Calculated properties

Task: estimate the optB86b-vdW on r2SCAN geometries result for Ca diffusion via vacancies in RhAl (Pm$\bar{3}$m, No. 221) (Rh sublattice, paired with V_Rh, rich limits at the elemental references or the onset of spontaneous vacancy formation, other compounds not considered) (remark: the same calculation in r2SCAN missed its lab check; may not be converged with the cell's size; an upper bound; diffusion in real samples may be far faster).
Answer: Q with thermal equilibrium vacancies (Rh-rich limit) 4.89 eV and Q with thermal equilibrium vacancies (Al-rich limit) 3.16 eV

Q: What does transition-state theory with Eckart tunneling on ωB97M-V//ωB97X-D3(BJ) give for the gas-phase proton-transfer reaction Sn(CH$_{3}$)(NH$_{2}$)$_{3}$ + NH$_{3}$ → Sn(NH$_{2}$)$_{4}$ + CH$_{4}$ (remark: this method missed its lab check on rates)?
A: The decadic logarithm of the reaction rate constant in cm³ per molecule per second at 100 °C in the high-pressure limit is -35.3, the decadic logarithm of the reaction rate constant in cm³ per molecule per second at 200 °C in the high-pressure limit is -31.0, the decadic logarithm of the reaction rate constant in cm³ per molecule per second at 300 °C in the high-pressure limit is -28.1 and the decadic logarithm of the reaction rate constant in cm³ per molecule per second at 400 °C in the high-pressure limit is -26.0.

Q: What does HSE06 ΔSCF on r2SCAN+rVV10 geometries give for a Si atom (in I3Si; bonded to 3 I, and to O of the surface) of reacted SiI4 (split into I3Si (on O) and I (on Hf)) on a-HfO$_{2}$ (6.7 OH/nm²) (at a coverage of 0.84/nm²) (remark: not checked against measurements; one small patch, and a learned potential made the glass; other products may be lower)?
A: The Si 2p3/2 core-level shift with respect to Si bound to 4 I atoms in gaseous SiI$_{4}$ is -1.88 eV.

Task: estimate the r2SCAN on HSE06 geometries result for B on Ga's site next to Li on Ga's site in wurtzite GaN (P63mc) (charge -1, spin 1/2, about C1 symmetry, nucleus: N with 1 B at 1.61 Å and 2 Ga at 2.01 to 2.02 Å, with the most spin) (remark: in a test radical the isotropic part was over 25% off the all-electron value).
Answer: a$_{iso}$(¹⁴N) 56.1 MHz and ¹⁴N anisotropic hyperfine constant b (A∥ = a + 2b) 36.4 MHz

Q: What does r2SCAN+rVV10 give for the Mn_n cluster (n = 2) on silylated α-cristobalite SiO$_{2}$(101) (OSiMe3 coverage 2.4 nm⁻², OH coverage 2.4 nm⁻²) (minimum-energy configuration found, non-reacted with the surface) (remark: this method missed its lab check; may include a change of the surface itself; an atom lies within the surface; rests on an intact structure that is metastable against reacting with the surface)?
A: The average energy per atom needed to remove all atoms of the cluster from the surface to vacuum as free atoms is 0.66 eV.

Q: What does PBEsol give for the band of the Al-O stretch of OH bonded to two Al (mixed with the bend of OH bonded to two Al; 2 modes per cell) at the reacting site before the step O-H* + O-Hf(OH)3* → (O)2Hf(OH)2* + H2O (earlier: HfCl4 binds at O-H and loses Cl as HCl, then H2O replaces the grafted group's Cl with OH, releasing HCl (three times)) on (0001)-oriented α-Al$_{2}$O$_{3}$ with a hydroxylated surface (15.3 bridging OH sites/nm²) (supercell cross-section 1.4 nm²) (remark: not checked against measurements; less sure, as it couples to atoms that were held; rough, from few k-points)?
A: The IR intensity per cell summed over both in-plane directions is 420 km/mol.

Q: What does rev-vdW-DF2 give for the atomic Si adsorbate on the RuAl (110) facet terminated by both Al and Ru (1.3 Si atoms per nm², energetically preferred site)?
A: The Si vibrational frequency (lowest of three modes, frozen lattice) is 149 cm-1, the Si local vibrational mode (LVM) frequency, middle of three, host frozen is 276 cm-1 and the highest of the three vibrational frequencies of Si (host atoms fixed) is 346 cm-1.

Q: What does r2SCAN+rVV10 give for ZnEt2 adsorbed on fluorinated rutile GeO2(110), with 5.6 terminal F and 5.6 bridging F per nm² (coverage 0.93 per nm², intact) (remark: not checked against measurements; the gap nearly closes, so it's sensitive to the cell and method; depends on the slab's thickness)?
A: The adsorbate binding energy E$_{b}$ (more negative = stronger binding) is -0.77 eV.

Task: estimate the harmonic transition-state theory on rev-vdW-DF2 result for CHOH* → HCO* + H* on Hf/N-terminated HfN(100) (remark: this method missed its lab check on barriers).
Answer: log10(k$_{f}$/s⁻¹) at 200 °C 7.3, log10(k$_{f}$/s⁻¹) at 300 °C 8.2, log10(k$_{f}$/s⁻¹) at 400 °C 8.8 and 300 °C reverse rate constant per site at unit coverages, log10(k/s⁻¹) -4.4

Task: estimate the r2SCAN result for an O atom (bonded to 1 In and 3 Zn at 1.96 to 2.06 Å) in amorphous In-Zn mixed oxide with a molar In-to-Zn ratio of 1:2 (defect-free quenched configuration #4) (remark: such values missed their lab check; a learned potential made the glass; the sign means little, as η is near 1).
Answer: electric quadrupole coupling constant C_Q of the O-17 nucleus -2.20 MHz and quadrupole asymmetry parameter η 0.93

Task: estimate the rev-vdW-DF2//r2SCAN+rVV10 result for Cl-covered Si(111) at 1.3 Cl atoms/nm², starting from the clean (2×2) reconstruction with adatoms and rest atoms (1.53 nm^2 surface supercell) (remark: r2SCAN+rVV10 missed its lab check on level shifts).
Answer: vacuum level offset between the modified and unmodified surfaces (modified minus unmodified), referenced to the bulk-like region of the slab 0.18 eV

Task: estimate the transition-state theory on r2SCAN+rVV10 result for the reaction Al-O + H2 → Al-H + H-O of one molecule with one Al-O bond in amorphous Zr2Al2O7 (at one 1.83 Å bond picked as typical, with the attacked Al bonded to 5 O, and the leaving O to 2 Al and 1 Zr at angles of 105° and 152° to the bond) (remark: not checked against measurements; a learned potential made the glass; other bonds change too; no tunnelling or back reaction).
Answer: log10 of the attempt frequency in s⁻¹ at 25 °C, including the zero-point energy factor 12.9, log10 of the attempt frequency in s⁻¹ at 400 °C, including the zero-point energy factor 12.5 and log10 of the attempt frequency in s⁻¹ at 900 °C, including the zero-point energy factor 12.2